| crystal | space group | system | method | remark | result |
|---|---|---|---|---|---|
| K4B10O15(OH)4 | C2/c | K vacancy, site 8f at 0.22 0.39 0.35 | r²SCAN with HSE06 band edges | further charges may be stable | (0/−) level relative to the valence band maximum 2.32 eV; (0/−) level's depth below the conduction band minimum 4.69 eV |
| Ca2Al2O5 | Fmmm | O self-interstitial (O_i) | hybrid DFT (HSE06) | further charges may be stable | (0/2−) level relative to the valence band maximum 2.32 eV; (0/2−) level's depth below the conduction band minimum 2.83 eV |
| tetragonal beta-Bi2O3 | - | substitutional N on the O site (N_O), 4d position, fractional coordinates 0, 0.5, 0.4 | r²SCAN with HSE06 band edges | - | (3+/2+) level relative to the valence band maximum 0.78 eV; (3+/2+) level's depth below the conduction band minimum 1.90 eV |
| wurtzite BeTe | - | substitutional Ga on the Be site (Ga_Be) | hybrid DFT (HSE06) | further charges may be stable | (+/−) level relative to the valence band maximum 1.90 eV; (+/−) level's depth below the conduction band minimum 1.01 eV |
| Dy3CuGeSe7 | P6_3 | substitutional N on the Se site (N_Se), 6c site (0.09, 0.57, 0.75) | r²SCAN with HSE06 band edges | further charges may be stable; 4f levels left out | (0/−) level relative to the valence band maximum 0.28 eV; (0/−) level's depth below the conduction band minimum 1.76 eV |
| Ba4Nb2TeO12 | R3m | Te vacancy (V_Te) | hybrid DFT (HSE06) | - | (−/2−) level relative to the valence band maximum 2.54 eV; (−/2−) level's depth below the conduction band minimum 1.89 eV; (2−/4−) level relative to the valence band maximum 3.10 eV; (2−/4−) level's depth below the conduction band minimum 1.33 eV; (4−/6−) level relative to the valence band maximum 3.35 eV; (4−/6−) level's depth below the conduction band minimum 1.09 eV |
| zinc-blende BP | F-43m | substitutional S on the P site (S_P) | hybrid DFT (HSE06) | further charges may be stable | (+/0) level relative to the valence band maximum 1.91 eV; (+/0) level's depth below the conduction band minimum 0.06 eV |
| KGeO(PO4) | Pna2_1 | substitutional As on the Ge site (As_Ge), 4a (0.25, 0.75, 0.81) | hybrid DFT (HSE06) | - | (+/−) level relative to the valence band maximum 3.85 eV; (+/−) level's depth below the conduction band minimum 1.79 eV |
| chalcopyrite BeSiP2 | - | substitutional As on the Si site (As_Si) | hybrid DFT (HSE06) | - | (+/0) level relative to the valence band maximum 1.58 eV; (+/0) level's depth below the conduction band minimum 0.29 eV |
| AgAl3As2Te2 | P-4m2 | Ag vacancy | r²SCAN+rVV10 with HSE06 band edges | - | (0/−) level relative to the valence band maximum 0.09 eV; (0/−) level's depth below the conduction band minimum 1.44 eV |
| rock-salt BaTe | Fm-3m | interstitial Te | DD-RSH-CAM | further charges may be stable | (2+/0) level relative to the valence band maximum 0.51 eV; (2+/0) level's depth below the conduction band minimum 2.25 eV; (0/2−) level relative to the valence band maximum 2.70 eV; (0/2−) level's depth below the conduction band minimum 0.06 eV |
| WO3 | P2_1/c | substitutional Sb on the W site (Sb_W) | r²SCAN with HSE06 band edges | - | (0/−) level relative to the valence band maximum 0.97 eV; (0/−) level's depth below the conduction band minimum 2.12 eV |
| O3-NaRhO2 | - | antisite Rh on the Na sublattice (Rh_Na) | hybrid DFT (HSE06) | - | (+/0) level relative to the valence band maximum 1.08 eV; (+/0) level's depth below the conduction band minimum 2.14 eV |
| Sr2InTaO6 | C2/m | substitutional Co on the Ta site (Co_Ta) | hybrid DFT (HSE06) | - | (2−/3−) level relative to the valence band maximum 3.06 eV; (2−/3−) level's depth below the conduction band minimum 2.67 eV |
| BaRh2Si9 | C2/c | substitutional P on the Si site (P_Si), 4e site (0, 0.75, 0.25) | r²SCAN with HSE06 band edges | further charges may be stable | (+/0) level relative to the valence band maximum 0.33 eV; (+/0) level's depth below the conduction band minimum 0.01 eV |
| rhombohedral DyOF | - | Dy self-interstitial (Dy_i) | hybrid DFT (HSE06) | 4f levels left out | (3+/2+) level relative to the valence band maximum 4.20 eV; (3+/2+) level's depth below the conduction band minimum 2.46 eV; (2+/+) level relative to the valence band maximum 4.62 eV; (2+/+) level's depth below the conduction band minimum 2.04 eV; (+/0) level relative to the valence band maximum 5.57 eV; (+/0) level's depth below the conduction band minimum 1.09 eV |